[B3LYP-D4/C-PCM with no outer waters] Cr(C6H6O7)(H2O)4⁺ (aq), octahedral, quartet, ligand bound by 1 alcohol O and 1 carboxyl O, protonated at carboxyl O ×2; ligand, in any protonation state: citrate: bond length from Cr to the ligand's alcohol O = 1.868 angstrom, Cr–O coordination distance for the bound carboxyl group = 1.939 angstrom, shortest Cr–O(water) distance = 2.029 angstrom, max. chromium–water bond length r(Cr–O_w) = 2.081 angstrom